First-principles data

r2SCAN+U predicts that CaYPuO6 (space group P-31c) has a magnetic moment at the Pu site of 1.24 μ_B and a magnetic moment at the O site of -0.08 μ_B.

r2SCAN predicts that Ga4NiTi5 (space group P4/mmm) has a theoretical VBM–CBM gap of 0.0 eV.

r2SCAN gives InPt2SnSr (space group P21/m) a mean Sr Bader volume of 19.2 Å3, a mean Pt Bader volume of 27.7 Å3, a mean In Bader volume of 21.2 Å3 and a mean Sn Bader volume of 20.8 Å3.

r2SCAN predicts that BaInNi2 (space group R-3m) has an ω_p of 3.80 eV, a square root of the mean-square Fermi velocity of 4.47 ×10⁵ m/s, a ρ·λ of 16.7 ×10⁻¹⁶ Ω m², a ħω_p,min of 1.70 eV, a ħω_p (max) of 4.49 eV and a product of bulk resistivity and mean free path (ρ_0λ) along the optimal axis of 12.3 ×10⁻¹⁶ Ω m².